First-principles data

| Crystal | Space group | System | Theory | Result |
|---|---|---|---|---|
| MgTiNi2Sb2 | I-42d | at 600 K | r2SCAN | ω at 50% κ_ph accumulation (100 nm grains) 82 1/cm; ω at 90% κ_ph accumulation (100 nm grains) 126 1/cm |
| In₂CdGeAs₄ | I4̄2m, #121 | at 300 K | r²SCAN+rVV10 | median mean free path of heat carriers 250 nm; median group velocity of heat-carrying phonons 2.1 km s⁻¹; κ-weighted median phonon relaxation time 110 ps |